{"formula": "ZnAlPSe", "sg": "R3m, rhombohedral", "case": "(01-18) surface", "xc": "r2SCAN+rVV10", "electron affinity Eea calculated with a semilocal XC functional [eV]": 3.57, "ionisation energy I at the semilocal level [eV]": 5.98}
{"formula": "ordered Sr0.75Ca0.25HfO3", "sg": "Pm, monoclinic", "xc": "an optimally tuned hybrid (PBE-based, with a spin-orbit correction)", "calculated Eg,dir − Eg,fund (OT hybrid functional) [eV]": 0.00}
{"formula": "Ca15HgAl24O52", "sg": "R3m, rhombohedral", "xc": "DFT-r2SCAN", "mean atomic volume [Å3/atom]": 15}
{"formula": "KScO2", "sg": "R-3m, rhombohedral", "case": "(10-11) surface", "xc": "DFT-r2SCAN", "surface energy γ [J m-2]": 0.9}
{"formula": "NaV8O14", "sg": "Pmc2_1, orthorhombic", "xc": "DFT-r2SCAN", "density [g cm⁻³]": 4.62, "signed distance to the hull of all other phases (positive above) [meV per atom]": 168, "E_coh per atom [eV/atom]": 5.87, "total DOS at the Fermi energy [per eV per atom]": 0.15}
{"formula": "Cu8In4Al4PTe15", "sg": "P1, triclinic", "xc": "HSEsol", "calculated band gap [eV]": 0.0}
{"formula": "PtS2 (platinum(IV) sulfide)", "sg": "R-3m, rhombohedral", "xc": "HSE06+D3", "formation enthalpy [eV/atom]": -0.4, "experimental value": "PtS2 (P-3m1): formation enthalpy = -26 kcal/mol (298 K)"}
{"formula": "TiNi27Si26", "sg": "Pm-3m", "case": "(110) surface, no spin", "xc": "DFT-r2SCAN", "work function [eV]": 4.7}